DFT results

formula  space group  system  method  remark  tantalum-181 axial hyperfine constant (A∥ − a)/2 [MHz]
monoclinic ZrO2  P21/c  Ca on Zr's site next to Ta on Zr's site, charge -2, spin 1/2, about C1 symmetry, nucleus: Ta with 7 O at 1.97 to 2.25 Å, part of the defect and with the most spin  DD-PBE0 on HSE06 geometries  transition-metal guests' couplings missed their lab check; the orbital term is left out, and may be large; the isotropic part lacks core polarization  -66.2
4H-silicon carbide  -  Ta_Si, 4H polytype, charge -1, spin 1, on the quasi-cubic site of Si, about C3v symmetry, nucleus: Ta with 5 C at 2.07 to 2.77 Å, part of the defect and with the most spin  DD-PBE0 on HSE06 geometries  transition-metal guests' couplings missed their lab check; the orbital term is left out, and may be large; the isotropic part lacks core polarization  14.0
monoclinic hafnia  P21/c  Ta_Hf-Sr_Hf, charge 0, spin 1/2, about C1 symmetry, nucleus: Ta with 7 O at 1.86 to 2.23 Å, part of the defect, 3.87 Å from the atom with the most spin  HSE06  transition-metal guests' couplings missed their lab check; the isotropic part lacks core polarization; in a test radical the isotropic part was over 25% off the all-electron value  0.11
HfZrO4 (HZO)  Pc  Ta_Hf-F_O, polar orthorhombic phase, Hf and Zr in alternate (001) planes, charge -1, spin 1/2, on the O site with 2 Hf and 2 Zr at a mean 2.19 Å, about C1 symmetry, nucleus: Ta with 6 O at 1.99 to 2.42 Å and 1 Zr at 2.91 Å, part of the defect and with the most spin  HSE06  transition-metal guests' couplings missed their lab check; this charge is never the stable one; the orbital term is left out, and may be large; the isotropic part lacks core polarization; in a test radical the isotropic part was over 25% off the all-electron value  46.4